First-principles data

a free-standing (110) film of 4 cation layers cut from polar orthorhombic (Pca21) Hf0.5Zr0.5O2, polar axis c, Hf and Zr in alternate planes, bare
functional: r2SCAN+rVV10
remark: not checked against measurements; it may have no barrier to the lower form; only metastable
surface energy γ (mean of both faces): 1.9 J/m^2
energy measured from that of the bulk P21/c monoclinic structure: 1118.0 meV per cation
ΔE above the lowest-energy configuration found for the same film: 25 meV per cation
size of the vacuum-level shift from one face to the other: 0.00 eV

elemental rhodium in Fm-3m, (3 3 -1) facet, miscut from (110), without reconstruction
functional: DFT (PBEsol)
remark: not checked against measurements
surface energy γ: 2.8 J/m^2

5-cation-layer CeO2(111) slab (fluorite, Fm-3m) in vacuum, with 3 adsorbed HF per face in a 51 Å² surface unit cell
functional: r2SCAN on r2SCAN+rVV10 geometries
remark: not checked against measurements
surface energy γ (mean of both faces, relative to the crystal and free HF at 0 K): -0.3 J/m^2
relative energy with respect to bulk fluorite (Fm-3m) and gas-phase HF at 0 K: -109.7 meV per cation
adsorption energy per HF relative to the bare film (negative if favorable): -1.260 eV

freestanding HfO2 membrane with (100) faces and 6 cation layers, derived from the polar oIII polymorph (Pca2_1), bulk P ∥ c, clean slab
functional: LDA on r2SCAN+rVV10 geometries
remark: not checked against measurements; it may have no barrier to the lower form; only metastable
surface energy γ (mean of both faces): 1.9 J/m^2
energy measured from that of the bulk P21/c monoclinic structure: 551.1 meV per cation
size of the vacuum-level shift from one face to the other: 0.00 eV

free-standing α-Ga2O3(10-10) thin film (corundum, R-3c, 9 cation layers), hkl relative to a 5.0 Å × 5.0 Å × 13.4 Å cell, unpassivated
functional: r2SCAN on r2SCAN+rVV10 geometries
remark: not checked against measurements
surface energy γ (mean of both faces): 1.8 J/m^2
E_rel (ref. bulk β, C2/m): 440.1 meV per cation
energy above β (C2/m) of the parent bulk crystal: 28.6 meV per cation
size of the vacuum-level shift from one face to the other: 0.02 eV

tungsten silicide, (4 3 -1) facet, C11b-type, unreconstructed (110)-vicinal step, edge termination ranked 3rd in PBEsol energy at mid-range chemical potentials (halfway between the pure-element limits), lowest-coordinated site W with CN = 5, −1 Si per step period vs. crystal plus terraces
functional: r2SCAN+rVV10 on rescaled PBEsol geometries
remark: not checked against measurements
surface energy γ (chemical potentials midway between the pure elements' limits): 3.2 J/m^2